* amorphous InGaZnO4 of low density (5.24 g/cm³), O atom (bonded to 1 Ga and 2 Zn; 3.43 Å from the defect) at an O vacancy (charge 0; the missing O was bonded to 1 In and 3 Zn; nearest metals Zn at 1.8 Å, In at 1.9 Å, Zn at 2.3 Å and Zn at 2.7 Å): HSE06 on r2SCAN geometries (remark: such values missed their lab check; a learned potential made the glass) C_Q(¹⁷O) 5.32 MHz